When Sn2SiGe in P-4m2, tetragonal is calculated with DFT-PBEsol, the lattice constant a is 4.281 Å, the lattice constant c is 6.057 Å, the density is 5.058 g/cm³, the mean distance to the nearest neighbour is 2.614 Å, the mean distance from Ge to its 4 nearest neighbours is 2.638 Å and the mean distance from Sn to its 4 nearest neighbours is 2.622 Å.
We ran DFT-PBE on the (001) surface of pyrite-type NiS2 in Pa-3 (8.3 Å film) and found that its work function is 4.68 eV.
When Ge2CO2 in I-4m2, tetragonal is calculated with PBE+D3(BJ), the lattice constant a is 3.131 Å and the lattice constant c is 12.41 Å.
We ran rSCAN on AlIn in P4/mmm, tetragonal and found that its volume is 21.4 Å³/atom.
When the (110) surface of Fe2PtPd in Pmmm (4.3 Å film) is calculated with DFT-PBEsol, the density of states within about 0.2 eV of the Fermi level is 0.927 states/eV per atom, the spin polarisation near the Fermi level is -58.71 % and the largest spin moment on one atom is 3.013 μB.
When Ga2Al3Sb5 in Cm, monoclinic is calculated with HSE06@PBE, the calculated band gap is 1.19 eV.
We ran DFT-PBEsol on the (110) facet of TiNbRu2 in P4/mmm, tetragonal (6.5 Å film) and found that its surface energy is 2.57 J/m2.
We ran DFT-r2SCAN on Al2AsPO8 in I-4, tetragonal and found that its calculated widest gap near the Fermi level is 5.375 eV and its calculated gap between filled and empty levels is 5.375 eV.
When the (11-20) facet of GeSiCSn in R3m, rhombohedral (5.6 Å film) is calculated with DFT-PBEsol, the work function is 4.84 eV.
We ran DFT-PBE on neutral cadmium on the zinc site (Cd_Zn) in Cd2ZnS3 in Imm2, orthorhombic (30-atom cell, from the pure elements) and found that its defect formation energy is 0.33 eV.
When a 2D form of GaSe is calculated with HSE06+D3(BJ), the ionization energy is 6.25 eV.
When the (10-11) facet of Fe2Ni3 in R-3m, rhombohedral (6.4 Å film) is calculated with DFT-PBEsol, the surface energy is 2.78 J/m2.
When Ge2SSe in P2_1/m, monoclinic is calculated with rev-vdW-DF2, the volume is 22.2 Å³/atom.
When TaWSi2C4 in P3m1 is calculated with DFT-PBEsol, the density of states within about 0.4 eV of the Fermi level is 0.374 states/eV per atom.
When the (10-10) facet of LiAuSn2 in P-3m1, trigonal (14.9 Å film) is calculated with DFT (LDA), the mean distance to the nearest neighbour is 2.650 Å, the distance between the film's outermost nuclei is 12.45 Å and the shortest distance between two atoms is 2.557 Å.
We ran DFT-PBEsol on carbon-site boron (B_C) (site 2 of 5) in 15R-SiC (1 in 20) (remark: doubtful: it includes the strain energy of another functional's geometry) and found that its substitution energy is 2.05 eV.
When tellurium-site iodine (I_Te) (site 1 of 3) in a sheet of Sb4S3Te3 (1 in 6) is calculated with DFT-PBEsol, the calculated widest gap near the Fermi level is 0.709 eV and the calculated gap between filled and empty levels is 0.000 eV.
We ran PET-OMAD-S (machine-learned potential) on a neutral silicon monovacancy (V_Si) (next to 4 Hf, 2 Pt and 4 Si) in HfPtSi2 in Pmc2_1, orthorhombic (32-atom cell, from the pure elements) and found that its defect formation energy is 2.39 eV.
When a neutral niobium monovacancy (V_Nb) in NbS2 in P6_3/mmc, hexagonal (24-atom cell, S-rich) is calculated with PBE+D3(BJ), the defect formation energy is 2.29 eV.
When Hf2TiVO8 in P-1, triclinic is calculated with PET-OMat-S (machine-learned potential), the bulk modulus is 207 GPa.
We ran DFT-PBEsol on the (001) facet of MgTiO3 in C2/m, monoclinic (12.7 Å film) and found that its ionization energy is 6.57 eV.
When a (010) film of BaSnS2 (about 12 Å thick, with Ca for the outermost Ba) is calculated with HSE06@PBE, the calculated band gap is 2.43 eV.
When a neutral chlorine monovacancy (V_Cl) in ThCl4 in I4_1/amd, tetragonal (30-atom cell, Cl-rich) is calculated with DFT-PBEsol, the defect formation energy is 3.60 eV.
When the (010) facet of FeNiB2 in P2_1/m, monoclinic (7.5 Å film) is calculated with PET-OMat-S (machine-learned potential), the surface energy is 2.81 J/m2.